First-principles data

Crystal, Symmetry, System, Functional, Theoretical E_g [eV], observed
A-type lanthanum oxide, -, -, PBEsol, 3.77, band gap 5.5 eV
zinc-blende SnGe, -, "(110) surface, H-terminated 6.5 Å slab", PBE, 0.93, -
C8 Nb4 Ta3 V1, No. 8, -, PBEsol, 0.00, -
alpha-quartz SiO2, P3221, -, HSE06@PBE, 7.67, "band gap 9.0 eV (quartz, approximate)"
Al5 Au4 Ga3, No. 215, -, PBEsol, 0.00, -
Mo1 Re1 S3 Se1, No. 6, "sheet, number of layers: 1", r2SCAN+rVV10, 0.00, -
niobium pentoxide (Nb₂O₅), No. 59, "(010) surface, 6.4 Å thick film", r2SCAN+D3(BJ), 2.32, bulk Nb2O5 (phase not stated): band gap 3.49 eV (approximate)
Ge2Si, P3m1, -, HSE06@PBE, 1.07, -